{"compound": "Rb2TeAt6", "space_group": "I4/m", "method": "OFR2", "calculated Eg [eV]": 1.3}
{"compound": "tetragonal MoNi₂Zn", "space_group": "No. 123", "method": "PET-OMat-S (machine-learned potential)", "formation enthalpy [eV per atom]": -0.1}
{"compound": "trigonal HfPt₂Se₅Te", "space_group": "No. 156", "system": "+0.75% biaxial strain parallel to (0001)", "method": "rVV10", "density of electronic states g(E) within roughly 0.2 eV on either side of the Fermi level [states/eV per atom]": 0.182, "E_strain [meV per atom]": 1.192, "mean in-plane stress (negative in compression) [GPa]": 1.002}
{"compound": "tetragonal MgNi₂O₄", "space_group": "No. 88", "system": "NM calculation", "method": "LDA+U", "remark": "doubtful: it includes the strain energy of another functional's geometry", "relative energy E_rel (FM-initialized state taken as zero) [meV per Ni atom]": 1012}
{"compound": "aluminum monoselenide (AlSe)", "system": "two-dimensional structure", "method": "PBEsol", "calculated Eg [eV]": 2.0}
{"compound": "tetragonal AgAuZnSiS₄", "space_group": "No. 82", "system": "+2% biaxial strain parallel to (001)", "method": "PET-OMAD-S (machine-learned potential)", "E_strain [meV per atom]": 3.399, "mean in-plane stress (negative in compression) [GPa]": 1.308}
{"compound": "rhombohedral Pd₆Se", "space_group": "No. 166", "method": "WC", "density of electronic states g(E) within roughly 0.2 eV on either side of the Fermi level [states/eV per atom]": 0.807}
{"compound": "triclinic C₇H₁₀N₂O₂", "space_group": "No. 2", "method": "rVV10", "lowest Γ-point phonon frequency excluding acoustic modes (imaginary reported as negative) [cm^-1]": 54.31}